Simulation summary

Crystal	System	Theory	Remark	Result
isolated neutral O–Os atom pair	lowest electronic state found, relative to the separate atoms	scalar-relativistic CCSD(T)	not checked against measurements	interaction energy (0.6 Å apart) 484.7 eV; interaction energy (0.7 Å apart) 264.1 eV
amorphous ternary oxide containing gallium and zinc in a mole ratio of 1 to 1	O atom (neighbours Ga at 1.90 Å (which has 4 O), Ga at 1.93 Å (4 O), Zn at 1.99 Å (3 O), Zn at 2.20 Å (4 O); 2.45 Å from the defect) at an O vacancy holding two H (charge +1; as two H on metals; the missing O was bonded to 2 Ga and 1 Zn; nearest metals Ga at 2.0 Å, Zn at 2.0 Å, Ga at 2.4 Å, Zn at 3.1 Å and Ga at 3.2 Å)	HSE06 on r2SCAN geometries	a learned potential made the glass; the structure isn't a minimum in HSE06; this form is never the stable one in HSE06	net s spin on the atom (in its PAW sphere) 0.005 electrons; net p spin on the atom (in its PAW sphere) 0.042 electrons
amorphous In-Ga-Zn-O (In:Ga:Zn = 2:3:1)	Ga atom (bonded to 5 O; 2.87 Å from the defect) at an O vacancy holding two H (charge +2; as one H on metal and a hydroxyl; the missing O was bonded to 1 In and 2 Ga; nearest metals Ga at 2.0 Å, In at 2.0 Å, Ga at 2.5 Å, Zn at 3.5 Å and Ga at 3.5 Å)	LAK on r2SCAN geometries	such values missed their lab check; a learned potential made the glass	quadrupole coupling C_Q of ⁷¹Ga -24.4 MHz
bare Mo(110)	bis(cyclopentadienyl)dihydridomolybdenum adsorbed on a full inhibitor layer of acetylacetone (enol) (bound by Hacac → C5H7O2* + ½ H2; 3.3 per nm²), 1.54 nm² cell, gas at 10 Pa	transition-state theory on rev-vdW-DF2//r2SCAN+rVV10	not checked against measurements; with estimated vibrations	log10 of the equilibrium fractional coverage by the intact molecule, ignoring reactions (250 °C) -8.9
(001)-oriented polar orthorhombic Hf$_{0.5}$Zr$_{0.5}$O$_{2}$ (space group Pca2_1) between short-circuited (110)-oriented tungsten electrodes	8 cation planes thick, ordered alloy, bcc W strained to fit the film, abrupt single-domain model, polarization counted from cubic fluorite, with 1/2 O removed and 1/2 F added for each outermost cation at its top interface, polarized toward the top interface	TASK on r2SCAN+rVV10 geometries	not checked against measurements	out-of-plane electric field in the film (negative if it opposes the polarization) 0.9 MV/cm
vitreous MgSiO$_{3}$	reaction Mg-O + H2O → Mg-OH + H-O of one molecule with one Mg-O bond, at one 1.99 Å bond picked as typical, with the attacked Mg bonded to 5 O, and the leaving O to 1 Si and 2 Mg at angles of 121° and 145° to the bond	r2SCAN+rVV10	a learned potential made the glass; other bonds change too; the attacked bond doesn't fully break; the product is barely a minimum	zero-point correction to the reaction energy (from the free gas and the empty glass) 0.13 eV
amorphous SiO2 with 4.1 OH per nm²	reaction O-[C5H13O2Si]* + HfI4 → O-HfI3* + [C5H13O2Si]I at a full inhibitor layer of trimethoxy(propyl)silane (bound by Si(nPr)(OMe)3 + H* → SiC5H13O2* + CH4O; 2.8 per nm²), 1.45 nm² cell	rev-vdW-DF2//r2SCAN+rVV10	not checked against measurements; a higher saddle may lie on the way; an unconfirmed saddle; one patch of a glass that a learned potential made; the slab has a lower form	transition-state energy (relative to the separated reactants) 2.72 eV; activation barrier (from the adsorbed state) 3.17 eV
post-reactive complex for Rh(CH₂CHCH₂)₃ + AlCl₃ → Rh(CH₂CHCH₂)₂Cl + Al(CH₂CHCH₂)Cl₂ (ligand exchange, gas phase)	spin multiplicity 1	ωB97M-V//ωB97X-D3(BJ)	not checked against measurements	enthalpy at 298 K relative to the separated reactants -103.0 kJ/mol
Hf(HN(CH$_{3}$)$_{2}$)(NH$_{2}$) adsorbate on HfN(100) with mixed Hf/N termination	-	rev-vdW-DF2	the program warned about an electronic state	shortest bond from adsorbate Hf to surface N 2.12 Å; shortest bond from adsorbate Hf to surface Hf 3.11 Å; shortest bond from adsorbate N to surface Hf 2.30 Å; longest Hf-N bond length within the adsorbate 2.34 Å; C-N bond length within the adsorbate 1.48 Å
zinc blende Al0.75Sc0.25N with Ti on 18.8% of the cation sites and compensating vacancies on 6.25% of the cation sites	stress-free, one quasi-random Al24Sc12Ti9N48 cell	DFT-LDA	not checked against measurements	lattice constant a 4.495 Å
gas-phase dissociative ionization e⁻ + Nb(O)Me2 → NbMe2⁺ + O + 2 e⁻	-	PBE0-D3(BJ)//ωB97X-D3(BJ)	not checked against measurements	thermochemical threshold energy at 0 K 14.20 eV
diamond (100) surface, initially bare with (2×1) symmetric dimers, with 2.0 × 10¹⁴ F atoms/cm² adsorbed	reaction 1/2 F2(g) → F(surface), 1.01 nm² cell	rev-vdW-DF2//r2SCAN+rVV10	r2SCAN+rVV10 missed its lab check on metals; r2SCAN+rVV10's magnetism here may be an artefact	mean reaction energy (from zero up to this coverage) -3.77 eV